rutile RuO₂(110) covered by fcc Pd(100) | r2SCAN+rVV10 | work of separation 2.05 J/m² | shortest distance across 1.92 Å | contact potential -0.332 eV
F-43m GaSb(110) on Fm-3m RbH(100) | r2SCAN+rVV10 | work of separation 0.161 J/m² | shortest distance across 3.32 Å | interface dipole 0.827 eV